1. Ba2InTaO6 (Fm-3m): HSE06 total magnetic moment per atom 0.00 Bohr magnetons per atom
2. TiGa4Mg8O16 (P-1): r2SCAN total magnetic moment per atom 0.00 Bohr magnetons per atom
3. Nb4Ru2PdTe12 (C2/m): r2SCAN+rVV10 total magnetic moment per atom 0.00 Bohr magnetons per atom
4. Ga9Co2Y3 (Immm): r2SCAN total magnetic moment per atom 0.00 Bohr magnetons per atom